Simulation summary

Np2Rh2Sn [P4/mbm]
functional: optPBE-vdW
remark: doubtful: the run may have ended in a false, metastable or unconverged electronic or spin state
density of states within about 0.2 eV of the Fermi level: 2.744 states/eV per atom
spin polarisation near the Fermi level: 78.63 %

LaIrZn [P-62m]
functional: optB86b-vdW
density of states within about 0.2 eV of the Fermi level: 0.482 states/eV per atom

MnIr2Ga4 [R-3m]
functional: vdW-DF-cx
density of states within about 0.2 eV of the Fermi level: 0.322 states/eV per atom
spin polarisation near the Fermi level: -17.57 %
largest spin moment on one atom: 3.164 μB

MgGa2Te4 [I422], P = 4 GPa
functional: DFT (LDA)
density of states within about 0.2 eV of the Fermi level: 0.108 states/eV per atom

Pd3Mg [I4/mmm]
functional: DFT (PBEsol)
remark: doubtful: the average over energy may be far from the value at the Fermi level itself, and can even change the other way
density of states within about 0.2 eV of the Fermi level: 0.710 states/eV per atom

Hf2InGe [P4/mmm]
functional: MS1
density of states within about 0.2 eV of the Fermi level: 0.368 states/eV per atom
mean Fermi velocity: 5.855 10⁵ m/s

Mn2S3 [R-3c], -0.5% biaxial strain parallel to (0001)
functional: DFT (r2SCAN)
density of states within about 0.2 eV of the Fermi level: 0.458 states/eV per atom
largest spin moment on one atom: 2.895 μB

CaNi5 [P6/mmm]
functional: DFT (r2SCAN)
density of states within about 0.2 eV of the Fermi level: 0.891 states/eV per atom
spin polarisation near the Fermi level: -69.31 %
largest spin moment on one atom: 0.571 μB

Ru3CoAl4 [I4/mmm], under biaxial strain of +1.5% in the (110) plane, other dimensions fixed
functional: revTPSS
density of states within about 0.2 eV of the Fermi level: 0.676 states/eV per atom

LaCuO3 [Pm-3m], P = 8 GPa
functional: DFT (LDA)
density of states within about 0.2 eV of the Fermi level: 0.207 states/eV per atom

RuPtAg2Al4 [P4mm]
functional: vdW-DF-cx
density of states within about 0.2 eV of the Fermi level: 0.214 states/eV per atom

Ga4As3N [Pm-3m]
functional: hybrid DFT (HSE06)
remark: doubtful
density of states within about 0.2 eV of the Fermi level: 0.377 states/eV per atom